Calculated properties

Formula & Symmetry & System & Theory & Remark & Result \\
\hline
CdHgSTe & R3m & (11-20) surface, 4.4 Å film & LDA & - & ionization potential 5.5 eV \\
ordered In$_{0.5}$Ga$_{0.5}$Sb & P3m1 & - & MACE-MPA-0 (machine-learned potential) & without LO-TO splitting & highest optical phonon frequency at Γ 194 1/cm \\
ordered In$_{0.25}$Ga$_{0.75}$S & P3m1 & indium-site zinc, sublattice concentration 1/4 & SevenNet-l3i5 (machine-learned potential) & doubtful: it includes the strain energy of another functional's geometry & substitution energy 0.5 eV \\
AlInSe$_{3}$ & R3c & (11$\bar{2}$0)-oriented surface, 10.0 Å thick & GGA-PBEsol & - & ionization potential 5.8 eV \\